Computed values

formula	space group	system	method	formation energy (EF = Eg/2) [eV]
WMoS4	P-6m2	Co on W's site, in the growth that favours it most	r2SCAN+rVV10 with HSE06 band edges	2.59